Computed values

Within r2SCAN+D3(BJ), Mo$_2$SSe$_3$ [P3m1, #156] is found to have a volume per atom of 19.8 Å³/atom.

PdGe2 [Cmce] (+1.5% uniaxial strain along [001]) was studied in hybrid DFT (HSE06), where its volume per atom equals 17.4 Å³/atom.